Simulation summary

crystal; space group; system; functional; remark; result
Ca2IrRhGe4; Amm2; Bi substituting for Ge (next to 1 Ge, 2 Ir and 1 Rh), 1 in 16; HSEsol; -; near-Fermi-level density of states (DOS, window half-width ≈ 0.4 eV) 0.343 states/eV per atom
rhombohedral SbP (antimony phosphide); R3m; neutral V_P defect, 32-site supercell; LDA; -; calculated highest occupied to lowest unoccupied eigenvalue gap 0.000 eV
hexagonal Zr12C6As2PSe3; P-62m; -; BEEF-vdW; -; near-Fermi-level density of states (DOS, window half-width ≈ 0.4 eV) 0.393 states/eV per atom
CaP4; P21/c; neutral P vacancy (4-fold site), 30-atom cell, Ca-rich; r2SCAN; -; defect formation enthalpy ΔH_f 0.88 eV
tetragonal GaCuPt2; I4/mmm; neutral V_Ga defect, 32-site supercell; r²SCAN+SOC; -; near-Fermi-level density of states (DOS, window half-width ≈ 0.4 eV) 0.312 states/eV per atom
rhombohedral ZnYPS; R-3m; -; rVV10; -; calculated bandgap 0.91 eV
orthorhombic Zn3Ru6VNb2; Immm; -; LDA (VWN); doubtful: it includes the strain energy of another functional's geometry; energy relative to the composition-weighted average of NbRu2Zn and VRu2Zn in their Fm-3m forms 3.307 meV per atom
FeCo3Ge; Cmcm; -; SevenNet-l3i5 (machine-learned potential); -; enthalpy of formation -0.18 eV/atom
Ba5SrMg4; P4/mmm; Sn substituting for Mg (site 1 of 2), 1 in 16; vdW-DF3-opt1; -; near-Fermi-level density of states (DOS, window half-width ≈ 0.4 eV) 1.095 states/eV per atom
Y5NiAu4; P4/mmm; (110) surface, 5.0 Å film; r2SCAN; -; workfunction 3.23 eV
(100) orthorhombic HgCd4SeTe4 surface; Imm2; 9.1 Å thin film; PBEsol; -; valence band maximum below the vacuum level 5.29 eV
monoclinic GaAl3AsP2Bi; Cm; -; PET-OMAD-S (machine-learned potential); -; enthalpy of formation -0.26 eV/atom
trigonal TlRuTeO6; P312; -; PBEsol; -; total magnetic moment per atom 0.13 μB per atom
Y6PSe3S2; C2/m; -; HSE06; -; near-Fermi-level density of states (DOS, window half-width ≈ 0.4 eV) 0.315 states/eV per atom
(001) orthorhombic NbTi2Si6 surface; C222; 6.6 Å thin film; rev-vdW-DF2; doubtful: it includes the strain energy of another functional's geometry; surface formation energy 2.24 J/m²
MnAg3Se4; I-42m; (100) surface, 14.6 Å film; PBEsol; -; "near-Fermi-level density of states (DOS, window half-width ≈ 0.2 eV) 0.358 states/eV per atom; spin polarisation in the vicinity of the Fermi level 59.10 %; maximum spin magnetic moment on a single atom 2.721 μ_B"
monoclinic Al4Ni2PtIr; Cm; Pd_Ni defect (next to 8 Al, 4 Ir, 1 Ni and 1 Pt), 1 out of 8; SCAN+rVV10; doubtful: it includes the strain energy of another functional's geometry; ΔE_sub -0.34 eV
monoclinic AuAgAs2O4; Pm; -; r²SCAN+D3(BJ); -; average distance from As to its 3 nearest neighbors 1.790 Å
CrPd4; I4/m; -; r²SCAN+SOC; not the ground state; total magnetic moment per atom 0.70 μB per atom
In3Ga2N5; R3m; neutral N interstitial, 30-atom cell, from the pure elements; PBEsol; -; defect formation enthalpy ΔH_f 2.94 eV
orthorhombic CdCu2SiSe4; Aem2; -; PBEsol; -; enthalpy of formation -0.27 eV/atom
ScPd2In7; I4/mmm; (100) surface, 4.5 Å film; SevenNet-0 (machine-learned potential); -; surface formation energy 0.58 J/m²
trigonal Sn2AlBa3O9; P-3m1; neutral H_i defect, 30-atom supercell, elemental reference states; PET-OMat-S (machine-learned potential); -; defect formation enthalpy ΔH_f -1.60 eV
orthorhombic BaCoO3 (barium cobaltite); Cmcm; (100) surface, 11.4 Å thin film; PBEsol; doubtful; workfunction 4.26 eV